octafluorocyclobutane adsorbed on bare θ-TaN(0001), ending in Ta (coverage 1.12 per nm², intact) was studied in r2SCAN+rVV10 (remark: the surface is metastable, as it has a lower form; at best metastable, as a reacted form is lower in r2SCAN+rVV10), where its slab deformation energy equals 0.00 eV, its molecular deformation energy on adsorption equals 0.01 eV, its interaction energy between the distorted adsorbate and distorted surface equals -0.38 eV and its nonlocal dispersion contribution to the adsorption energy equals -0.32 eV. Within r2SCAN+rVV10, tricarbonyl(trimethylenemethane)ruthenium adsorbed on a full inhibitor layer of ethanol (bound by EtOH → C2H5O* + ½ H2; 6.7 per nm²), less one molecule per cell, on W (110), bare (1.48 nm² cell) (remark: not checked against measurements; it binds more strongly between the inhibitors; the reference layer relaxed to a lower form) is found to have an E_ads of the molecule (negative = bound) of -0.42 eV. Tetrakis(dimethylamido)hafnium adsorbed on a full inhibitor layer of 2,2,6,6-tetramethyl-3,5-heptanedione (enol) (bound by Hthd + NH2* → C11H19O2* + NH3; 1.7 per nm²) on amorphous Si3N4, surface groups: 4.3 NH2/nm² + 4.3 NH/nm² (1.16 nm² cell) was studied in HSE06-D3(BJ)//r2SCAN+rVV10 (remark: not checked against measurements; one patch of a glass that a learned potential made; the slab has a lower form), where its E_ads of the molecule (negative = bound) equals -0.69 eV. Within PBEsol + Boltzmann transport with a constant mean free path, cubic CLu3Sn (Pm-3m) (r2SCAN structure) (remark: not checked against measurements) is found to have a three-axis-averaged transverse orbital Δρ/ρ(0) at Bℓ = 100 T nm (ℓ the mean free path) of 0.53 %, a three-axis-averaged transverse orbital Δρ/ρ(0) at Bℓ = 1000 T nm (ℓ the mean free path) of 15 %, a longitudinal Lorentz-force magnetoresistance Δρ/ρ0 (three-axis mean, B × mean free path = 100 T nm) of 0.10 % and a longitudinal Lorentz-force magnetoresistance Δρ/ρ0 (three-axis mean, B × mean free path = 1000 T nm) of 1.9 %. a Pca2_1 ZrO2 (010) slab in vacuum (2 cation layers) (polar axis c, with 2 × (O replaced by 2 F) on each face per 27 Å² cell) was studied in r2SCAN+rVV10 (remark: not checked against measurements; the film left that phase as it relaxed, and what it became depends on the search), where its excess energy normalised to surface area, averaged over both sides, taking the crystal and free HF and H2O at 0 K as zero equals -1.435 J/m2, its formation energy relative to bulk monoclinic P21/c and gas-phase HF and H2O at 0 K equals -1166.2 meV per cation and its magnitude of the vacuum-level step across the film equals 0.00 eV. The reaction Mo(NtBu)2(NMe2)2 → Mo(NtBu)2(NMe2)* + NMe2* (Mo(NtBu)2(NMe2)2 = bis(tert-butylimido)bis(dimethylamido)molybdenum) at a full inhibitor layer of trimethoxy(propyl)silane (bound by Si(nPr)(OMe)3 → SiC5H13O2* + CH3O*; 1.7 per nm²), less one molecule per cell, on pristine (100) surface of TiN (1.78 nm² cell, gas at 10 Pa) was studied in transition-state theory on rev-vdW-DF2//r2SCAN+rVV10 (remark: not checked against measurements; from a constrained structure, not a true saddle; with estimated vibrations), where its lg(r_net / s⁻¹) per site, competing pathways excluded, T = 150 °C equals -20.0, its lg(r_net / s⁻¹) per site, competing pathways excluded, T = 250 °C equals -17.6 and its lg(r_net / s⁻¹) per site, competing pathways excluded, T = 350 °C equals -15.9. Within ωB97M(2)//PBE0-D3(BJ), the gas-phase reaction Ir(MeCp)(chd) → Ir(cyclo[CH2CHCHCHCHCH])(MeCp) + H (chd: 1,3-cyclohexadiene) (remark: not checked against measurements) is found to have a heat of reaction, ΔH, at 298 K of 378.4 kJ mol⁻¹. Within TASK, interstitial H near the a-Al2O3/a-InGa3Zn2O8 interface (0.6 Å into the amorphous InGa3Zn2O8 from interface 1, bonded to 1 O at charge +1, bonded to 1 Zn at charge -1) (remark: one site in one model; shallow levels aren't counted; its depth differs with its charge) is found to have a charge state stable throughout the band gap of amorphous InGa3Zn2O8 of 1 e. an O vacancy near the interface of amorphous La2O3 on amorphous HfO2 (3.5 Å into the amorphous La2O3 from interface 2, at a site bonded to 4 La) was studied in r2SCAN (remark: one site in one model; the glass itself may hold the carrier; a lower electronic state wasn't relaxed; includes a wider rearrangement of the stack; not converged with the cell's size; the same calculation in HSE06 missed its lab check), where its trap energy ET − EV for the +1/0 transition, with respect to the a-La2O3 valence band equals 3.11 eV. a two-atom system of uncharged K and Ag in free space (lowest electronic state found, spin-unrestricted) was studied in scalar-relativistic r2SCAN, where its total spin squared ⟨S²⟩ at an interatomic distance of 2 Å equals 0.00, its total spin squared ⟨S²⟩ at an interatomic distance of 2.2 Å equals 0.00 and its total spin squared ⟨S²⟩ at an interatomic distance of 2.4 Å equals 0.00. Within PBEsol at r2SCAN's lattice, the (O_{i} + H_{i}) complex in 4H-silicon carbide (4H polytype, charge -1, Cs symmetry, local vibrational mode: the highest of 4, mainly a stretch of Si-H) (remark: the structure may be metastable in r2SCAN) is found to have a harmonic vibrational frequency of 2046 cm^-1. cubic palladium (Fm-3m) (in shear on (111) along [11-2], other stresses relaxed) was studied in RPBE (remark: the same calculation in r2SCAN missed its lab check), where its ideal shear strength τ_max (first peak of true stress vs. strain) equals 1.68 GPa. A surface O atom (bonded to 2 H and Hf; donating an H bond to O; 1.0 Å below the adsorbate-free surface's top heavy atom) beside reacted HF (split into F (on Hf) and H (on O)) on amorphous HfO2 with a surface OH density of 6.7 nm⁻² (coverage 0.84 per nm²) was studied in PBEsol ΔSCF on r2SCAN+rVV10 geometries (remark: its lab check passed, but had no case like this; one small patch, and a learned potential made the glass; other products may be lower), where its oxygen 1s ionisation energy referred to the adsorbate-free surface's vacuum level after calibration against a single measured line equals 538.08 eV and its EB(O 1s) − EB(substrate O 1s) equals 3.57 eV. A Zn atom (neighbours O at 1.86, 1.88 and 1.91 Å; nearest metal Zn at 2.74 Å; 2.52 Å from the defect) at an O vacancy (charge +2; the missing O was bonded to 1 In, 1 Ga and 2 Zn; nearest metals Zn at 1.9 Å, Ga at 2.1 Å, Zn at 2.5 Å, In at 3.0 Å and Ga at 3.1 Å) in InGaZnO4 in the amorphous phase was studied in HSE06 on r2SCAN geometries (remark: such values missed their lab check; a learned potential made the glass), where its C_Q(⁶⁷Zn) equals 56.4 MHz and its EFG tensor asymmetry equals 0.33. Within ωB97X-D3(BJ), gaseous SnCl4(SMe2)⁻ (doublet, anion of: tetrachloro(dimethyl sulfide)tin) is found to have a largest Cl–Sn–S bond angle of 180 °. ZrCl4* on rutile TiO2(110) chlorinated with 2.6 on-top and 2.6 bridging Cl per nm² (coverage 0.87 per nm², intact) was studied in ωB97M-V//r2SCAN+rVV10 (remark: not checked against measurements; depends on the slab's thickness), where its adsorption energy E_ads (negative = exothermic) equals -1.18 eV. gaseous Fe(CO)4(SMe2)⁺ (doublet, cation of: tetracarbonyl(dimethyl sulfide)iron) was studied in ωB97X-D3(BJ), where its smallest iron–carbon internuclear separation (central atom to ligand) equals 1.859 angstrom, its center-to-ligand d_max(Fe–C) equals 1.915 angstrom, its Fe–S interatomic distance equals 2.294 angstrom, its smallest C–Fe–C bond angle equals 89 °, its largest C–Fe–C bond angle equals 169 ° and its minimum C-Fe-S angle equals 90 °. Within PBEsol on HSE06 geometries, the (Fe_{i} + Ga_{Si}) complex in diamond cubic silicon (charge +1, spin 2, about Cs symmetry, nucleus: Si with 3 Si at 2.35 to 2.37 Å, 1 Ga at 2.44 Å and 1 Fe at 2.81 Å, 2.81 Å from the atom with the most spin) is found to have a site spin magnetisation (Voronoi-cell integration) of 0.041 electrons. O atom loss from gaseous Sn(O)H to form SnH was studied in CCSD(T)//ωB97X-D3(BJ) (remark: not checked against measurements), where its energy required to break the bond at T = 0 K equals 3.56 eV. Within transition-state theory on r2SCAN+rVV10 (no better than guessing on published processes), the initial uptake of (1,3-cyclohexadiene)(p-cymene)ruthenium after the inhibitor (dimethylamino)trimethylsilane (100 Pa; a full layer wherever it stays) on bare Ru(0001) against SiOCH (modelled by methylated amorphous SiO2 with 2.8 Si-CH3 and 1.4 OH per nm²) (precursor at 10 Pa) (remark: this method missed its lab check on sticking probabilities; first steps on ideal surfaces, not a film's selectivity; one patch of a glass that a learned potential made; the slab may have a lower form; this approach missed its lab check on selectivity; uptake on Ru(0001) is rough; uptake on SiOCH is rough) is found to have a base-10 logarithm of the uptake rate on Ru(0001) relative to SiOCH at 150 °C of 5.6. Cu_{In} in cubic AlAs4In3 (P-43m) (an ordered alloy) was studied in r2SCAN+rVV10 with HSE06 band edges (remark: not converged with the cell's size; spin-orbit coupling matters here, and is left out; less sure for a partly filled d or f shell; this method missed its lab check), where its trap level Et − Ev (0/−1) equals 0.17 eV and its trap depth Ec − Et (0/−1) equals 0.87 eV. Within r2SCAN+rVV10, adsorbed MoCl5 on bare Co(0001) (coverage 1.19 per nm², intact) (remark: at best metastable, as a reacted form is lower in r2SCAN+rVV10) is found to have a Bader charge on the adsorbate (net, positive for electron loss) of -1.41 e, a ΔΦ_ads of 0.76 eV and an adsorbate spin magnetic moment from Hirshfeld partitioning (absolute value) of 2.43 Bohr magnetons. Within rev-vdW-DF2, MoO2Br2* dissociation to MoO2Br* + Br* on Br/Mo(110) with an initial coverage of 5.3 Br atoms/nm² (1.12 nm² cell) (remark: this method missed its lab check on clean surfaces' barriers; the layer rearranges into a higher form than its reference, and a lower one may exist; the barrier may be too high, as the path starts above the reactants' lowest state) is found to have an activation energy from the adsorbed reactant of 0.46 eV. Within harmonic transition-state theory on optB88-vdW//rev-vdW-DF2, the elementary step CH2CCH2* + O* → CH2CCH* + OH* on Ir(111) (remark: the same calculation in rev-vdW-DF2 missed its lab check on barriers) is found to have a log10 of the forward rate constant in s⁻¹ at 200 °C, per site at unit coverages of -0.8, a log10 of the forward rate constant in s⁻¹ at 300 °C, per site at unit coverages of 1.6, a log10 of the forward rate constant in s⁻¹ at 400 °C, per site at unit coverages of 3.3 and a log10(k_rev/s⁻¹) at 300 °C, per site at unit coverages of 2.8. Within PBEsol on r2SCAN+rVV10 geometries, a freestanding ZnO thin film with (110) surfaces and 3 cation layers derived from the Fm-3m rocksalt structure (bare) (remark: not checked against measurements; unsure, as the film's gap is nearly or fully closed in r2SCAN+rVV10; it may have no barrier to the lower form; only metastable) is found to have a specific surface energy (mean of both faces) of 1.78 J/m2, an energy difference ΔE relative to the bulk P63mc wurtzite polymorph of 1176.7 meV per cation and a magnitude of the vacuum-level step across the film of 0.00 eV. Within rev-vdW-DF2, B in place of one Ru atom in the top plane of the Ru(10-10) surface is found to have a perpendicular height of boron measured from the outermost atoms of the clean surface of -0.55 angstrom, an off-center displacement of B of 0.55 angstrom, a B–Ru nearest-neighbour distance of 2.20 angstrom, a net charge on boron (Bader partitioning) of -0.18 e and a max. host atom displacement of 0.11 angstrom. Within r2SCAN with HSE06 band edges, B on Si's site in Si2ON2 (Cmc21) (with the pure elements as reservoirs) (remark: not checked against measurements) is found to have a ΔHf (EF = E_VBM + Eg/2) of 1.55 eV and an equilibrium charge state for a mid-gap Fermi level of -1 e. A free-standing 0.65 nm diameter [100] nanowire of CoSi (P213) (14 atoms per repeat, as Co7Si7, 300 K, current along the wire) was studied in PBEsol on rescaled r2SCAN geometries (remark: not checked against measurements; partly reconstructed from the ideal cut), where its Sharvin conductance equals 2.26 G₀, its Sharvin conductance per unit cross section GSh/A equals 0.520 ×10¹⁵ S/m², its conductance per unit cross section relative to bulk in the ballistic limit equals 6.88, its (σ/τ)/(σ/τ)_bulk at equal constant τ equals 7.40 and its relative contribution of the majority spin channel to the total ballistic conductance equals 54 %. Within HSE06, N on O's site in amorphous In-Ga-Zn oxide (In:Ga:Zn = 1:3:2) (at an O site originally bonded to Ga at 1.85 Å, In at 2.06 Å, In at 2.12 Å, Zn at 2.47 Å) (remark: a learned potential made the glass; not checked against measurements, and a related check on crystals missed; one site in one model) is found to have a trap level Et − Ev (+1/−1) of 1.57 eV. Within r2SCAN+rVV10, the reaction Si-O + H2 → Si-H + H-O of one molecule with one Si-O bond in amorphous silicon oxycarbide with 9% C and no H (modelled as Si42C10O64) (at one 1.7 Å bond picked for a low transition state, with the attacked Si bonded to 3 O and 1 C, and the leaving O to 2 Si at an angle of 125° to the bond, with the molecule beside it, before it reacts) (remark: the glass is a bond-switching model) is found to have a Bader charge on the attacked Si atom of 3.09 e, a net atomic charge of the leaving O from Bader analysis of -1.62 e, an AIM charge on the attacking hydrogen atom from the reactant molecule of 0.00 e and a net Bader charge on the transferring H of 0.00 e. A free-standing 1.09 nm thick (111) film of RuSi (Pm-3m) (13 atomic layers, both faces Si-terminated) was studied in r2SCAN, where its optimized spacing between layers 1 and 2, counted from the top surface equals 0.844 angstrom, its optimized spacing between layers 2 and 3, counted from the top surface equals 0.620 angstrom and its optimized spacing between layers 3 and 4, counted from the top surface equals 1.022 angstrom. hexagonal Li5N3Ni3 (P-62m) ((10-10) top surface, current along [0001], single crystal with fully diffuse surfaces) was studied in r2SCAN + a Boltzmann size-effect model (remark: not checked against measurements; its bulk resistivity comes from a calculation that missed its lab check), where its 295 K resistivity of a 5 nm-thick film equals 1.56 uOhm cm, its 295 K resistivity of a 10 nm-thick film equals 1.27 uOhm cm and its 295 K resistivity of a 20 nm-thick film equals 1.11 uOhm cm.